DFT results

Calculations on WTe$_4$Cl$_6$ (space group C2/c) with r2SCAN+rVV10 yield a particle elongation (Gibbs–Wulff construction) of 1.3, a flatness of the Wulff construction of 1.08, a relative area of the most exposed facet family in the Wulff construction of 25 %, a weighted surface energy of the Wulff shape of 0.18 J m⁻², an E$_{form}$ (5 nm NP) of -0.664 eV per atom and a Wulff crystal sphericity of 0.92.
With r2SCAN+U, we obtain for BaNiO2 (space group Cmcm) a particle elongation (Gibbs–Wulff construction) of 1.71, a flatness of the Wulff construction of 1.121, a relative area of the most exposed facet family in the Wulff construction of 33 %, a weighted surface energy of the Wulff shape of 0.87 J m⁻², an E$_{form}$ (5 nm NP) of -1.897 eV per atom and a Wulff crystal sphericity of 0.89.